Computed values

DFT-HSE06 run on InGaZnO4 [P2/m, monoclinic], (H_i–v_Ga) defect complex, cation-ordered structure, lowest-energy configuration for each charge state (remark: not checked against measurements) finished: V_rel (q = -2, E_F = VBM) = 2.1 Å3, relaxation volume ΔV_rel of the -2 charge state, Fermi energy at the conduction band edge = -5.3 Å3, strain derivative of the defect formation energy, dE_f/dε, for biaxial tension in the (001) plane, q = -2, E_F at the VBM = -169 meV/%, dE_f/dε (uniaxial stress ∥ [100], tensile ε > 0, q = -2, E_F = E_VBM) = -27 meV/%
DFT-PBEsol run on L12 Al3Sc, W_Al defect (remark: not checked against measurements) finished: relaxation volume = 2.0 Å3, (dE_f/dε_∥)_min over orientations, (001) biaxial strain, tension positive = -39 meV/%, max. slope of formation energy vs. (001) in-plane biaxial tensile strain across orientational variants of the defect = 23 meV/%, strain derivative of the defect formation energy for uniaxial stress along [100] (tensile strain positive), minimum over defect orientations = -42 meV/%, rate of change of the formation energy with uniaxial-stress tensile strain along [100], highest value over orientations = 10 meV/%
DD-r²SCAN run on sinoite (Si2N2O), Sb_Si defect, most stable configuration of each charge state (remark: not checked against measurements) finished: V_rel (q = -1, E_F = VBM) = 15.2 Å3, relaxation volume ΔV_rel of the -1 charge state, Fermi energy at the conduction band edge = 5.1 Å3, strain derivative of the defect formation energy, dE_f/dε, for biaxial tension in the (001) plane, q = -1, E_F at the VBM = -286 meV/%, dE_f/dε (uniaxial stress ∥ [100], tensile ε > 0, q = -1, E_F = E_VBM) = -177 meV/%
DFT-HSE06 run on monoclinic HfO2 [P21/c, monoclinic], In_i defect, most stable configuration on the diffusion path (remark: a rival form or path lies close; not checked against measurements) finished: V_rel (q = +1, E_F = VBM) = 16.3 Å3, relaxation volume ΔV_rel of the +1 charge state, Fermi energy at the conduction band edge = 16.4 Å3
DD-r²SCAN run on α-Al2O3 [R-3c, rhombohedral], (v_O–v_Al) defect complex, most stable configuration of each charge state (remark: not checked against measurements) finished: relaxation volume in charge state 0 = 3.8 Å3
DD-r²SCAN run on zinc-blende Si0.5Ge0.5, Ag_Si defect, chemically ordered alloy, most stable configuration at every charge state (remark: the spin is unsure; not checked against measurements) finished: V_rel (q = +1, E_F = VBM) = 7.4 Å3, relaxation volume ΔV_rel of the +1 charge state, Fermi energy at the conduction band edge = 4.8 Å3, strain derivative of the defect formation energy, dE_f/dε, for biaxial tension in the (001) plane, q = +1, E_F at the VBM = -52 meV/%, minimum ∂E_form/∂ε over orientations, uniaxial tension along [110] with lateral relaxation, charge state +1, Fermi level at E_v = -53 meV/%, strain coefficient of the formation energy (tension positive) for uniaxial loading along [110] with free lateral relaxation, most positive over orientations, charge +1, Fermi level at E_V = 3 meV/%
DD-r²SCAN run on 4H-SiC [P63mc, hexagonal], (H_i–C_Si) defect complex, most stable configuration of each charge state (remark: not checked against measurements) finished: V_rel (q = +1, E_F = VBM) = -3.6 Å3, relaxation volume ΔV_rel of the +1 charge state, Fermi energy at the conduction band edge = -3.1 Å3, strain derivative of the defect formation energy, dE_f/dε, for biaxial tension in the (001) plane, q = +1, E_F at the VBM = -6 meV/%, minimum ∂E_form/∂ε over orientations, uniaxial tension along [100] with lateral relaxation, charge state +1, Fermi level at E_v = -55 meV/%, strain coefficient of the formation energy (tension positive) for uniaxial loading along [100] with free lateral relaxation, most positive over orientations, charge +1, Fermi level at E_V = 103 meV/%
DFT-PBEsol run on GaAs, Si_i defect, most stable configuration on the diffusion path (remark: the same calculation in r2SCAN missed its lab check) finished: V_rel (q = +2, E_F = VBM) = 19.9 Å3, relaxation volume ΔV_rel of the +2 charge state, Fermi energy at the conduction band edge = 54.2 Å3
DFT-HSE06 run on monoclinic ZrO2 [P21/c, monoclinic], (v_Zr–Ge_Zr) defect complex, most stable configuration on the diffusion path (remark: a rival form or path lies close; not checked against measurements) finished: V_rel (q = -4, E_F = VBM) = 9.5 Å3, relaxation volume ΔV_rel of the -4 charge state, Fermi energy at the conduction band edge = 11.8 Å3
DFT-PBEsol run on B2 RuAl, Y_Ru defect (remark: not checked against measurements) finished: relaxation volume = 13.6 Å3, strain derivative of the formation energy under tensile biaxial strain in the (001) plane = -196 meV/%, ∂E_form/∂ε for [100] uniaxial loading with free lateral relaxation, tensile strain positive = -66 meV/%
DFT-r2SCAN run on Pd2Si [P-62m, hexagonal], diffusion of interstitial nitrogen, rate-limiting transition state for 3D diffusion, N with 2 Si and 3 Pd neighbors (remark: rough, from a coarse k-mesh) finished: relaxation volume = 13.4 Å3
DFT-r2SCAN run on AlN, P_Al defect, most stable configuration of each charge state (remark: not checked against measurements) finished: relaxation volume in charge state 0 = 3.9 Å3, strain derivative of the formation energy in charge state 0 under tensile biaxial strain in the (001) plane = 90 meV/%, strain derivative of the defect formation energy under uniaxial tension along [100], charge state 0 = 32 meV/%
DFT-r2SCAN run on TiSi [Pnma], Al on Ti's site finished: Ω_rel (supercell size: 192 sites) = 0.9 Å3, nearest defect atom–Si distance = 2.50 angstrom, displacement of the Al defect atom from its site center = 0.14 angstrom, Q_Bader(Al), defect atom = 1.91 e
DD-r²SCAN run on diamond cubic Si [Fd-3m], In on Si's site next to a vacancy of Si, in its lowest form at each charge finished: V_rel (q = +1, E_F = VBM) = -11.3 Å3, relaxation volume ΔV_rel of the +1 charge state, Fermi energy at the conduction band edge = -14.0 Å3, strain derivative of the defect formation energy, dE_f/dε, for biaxial tension in the (001) plane, q = +1, E_F at the VBM = 88 meV/%, minimum ∂E_form/∂ε over orientations, uniaxial tension along [110] with lateral relaxation, charge state +1, Fermi level at E_v = -1 meV/%, strain coefficient of the formation energy (tension positive) for uniaxial loading along [110] with free lateral relaxation, most positive over orientations, charge +1, Fermi level at E_V = 84 meV/%
DFT-PBEsol run on anatase TiO2, In_i defect, most stable configuration on the diffusion path (remark: not checked against measurements) finished: V_rel (q = +3, E_F = VBM) = 25.2 Å3, relaxation volume ΔV_rel of the +3 charge state, Fermi energy at the conduction band edge = 21.6 Å3
DD-r²SCAN run on HfSiO4 [I41/amd, tetragonal], Si_Hf defect, most stable configuration of each charge state (remark: not checked against measurements) finished: V_rel (q = -2, E_F = VBM) = 10.5 Å3, relaxation volume ΔV_rel of the -2 charge state, Fermi energy at the conduction band edge = 2.7 Å3, strain derivative of the defect formation energy, dE_f/dε, for biaxial tension in the (001) plane, q = -2, E_F at the VBM = -196 meV/%, minimum ∂E_form/∂ε over orientations, uniaxial tension along [100] with lateral relaxation, charge state -2, Fermi level at E_v = -99 meV/%, strain coefficient of the formation energy (tension positive) for uniaxial loading along [100] with free lateral relaxation, most positive over orientations, charge -2, Fermi level at E_V = -87 meV/%